First-principles data

Calculations on Ba6MgCu in I4/mmm, #139 with r²SCAN yield a density of states within about 0.2 eV of the Fermi level of 1.185 states/eV per atom, a shear modulus (Hill average) of 7.32 GPa, a Young's modulus (Hill average) of 18.09 GPa, an elastic constant C11 of 19.83 GPa, an elastic constant C12 of 9.16 GPa and an elastic constant C13 of 6.24 GPa. With r²SCAN, we obtain for FeCo3Ni in P21/m a density of states within about 0.2 eV of the Fermi level of 0.769 states/eV per atom, a spin polarisation near the Fermi level of -63.59 % and a largest spin moment on one atom of 2.973 μB.